Crystal  Space group  System  Theory  DOS within ~0.4 eV of EF [states/eV per atom]
CsRbPdCuCl6  I-4m2  -  MGGAC  0.232
Ga2Al3O8  C2/m  +2% biaxial strain in the (010) plane  TASK  0.414